Simulation summary

MgCd$_2$HgTe$_4$ (P3m1, No. 156) by LDA => m$_e$* 0.05 m_0
NiAuCu$_2$In$_8$ (I4/mmm, No. 139) by MS-PBEl => formation energy per atom -0.14 eV atom⁻¹
Fe$_3$In (P6$_3$/mmc, No. 194), parallel spin alignment by LDA => net spin moment 1.61 Bohr magnetons per atom
Ba$_2$Lu$_2$O$_5$ (Ima2, No. 46) by MACE-MPA-0 (machine-learned potential) => formation energy per atom -3.29 eV atom⁻¹
AuAlSTe (I212121) by M11 => calculated energy gap 5.51 eV
CrO (P-62m) by LAK (remark: not the ground state) => calculated energy gap 0.00 eV
Mn$_2$Co$_5$ (R-3m, No. 166) by SevenNet-0 (machine-learned potential) (remark: without LO-TO splitting) => maximum zone-center phonon frequency (no LO-TO splitting) 513 cm^-1
Sc$_3$RuIr$_2$Al$_3$ (P-62m, No. 189), uniaxially strained by -2.4% along [0001] by r²SCAN => calculated energy gap 0.00 eV
CmPt$_2$ (Fd-3m, No. 227), uniaxially strained by -1% along [111] by GGA-PBEsol => atomic volume 18.4 A^3/atom
Hf$_3$PdCoNiAl$_3$ (P-6, No. 174) by r²SCAN => formation energy per atom -0.70 eV atom⁻¹
KCaNb$_2$O$_6$ (Cmmm, No. 65), sheared by +1.5% between the [010] and [001] axes by r²SCAN => electronic density of states near the Fermi level (within about 0.2 eV) 0.183 states/eV per atom, strain energy 0.765 meV atom⁻¹, shear stress 1.209 GPa
potassium niobate (Pm-3m, No. 221), under an applied pressure of 16 GPa by r²SCAN (remark: doubtful) => hole effective mass (harmonic mean over directions) 1.386 m_0
MnNi$_5$Ga$_6$ (Immm, No. 71), biaxial ε$_∥$ = -2%, (001) plane by GGA-PBEsol (remark: not the ground state) => net spin moment 0.12 Bohr magnetons per atom
Zn$_2$SeTe (R3m, No. 160), R3m-type order, 25% pairs of dissimilar atoms by GGA-PBEsol => atomic volume 25.1 A^3/atom
AuGaO2 (P63/mmc) by LDA => electronic density of states near the Fermi level (within about 0.2 eV) 0.092 states/eV per atom
SrZnSn$_2$ (Cmcm, No. 63), lattice fixed to that of SrAuSn$_2$ by GGA-PBEsol => electronic density of states near the Fermi level (within about 0.2 eV) 0.358 states/eV per atom